We ran HSE12 on the (001) surface plane of α-cristobalite BeF₂ [P4₁2₁2] (6.6 Å slab) and found that its theoretical bandgap energy is 9.73 eV.
When the (100) surface plane of Al₂BaGe₂ [I4/mmm] (8.5 Å slab) is calculated with DFT (PBEsol), the theoretical bandgap energy is 0.00 eV.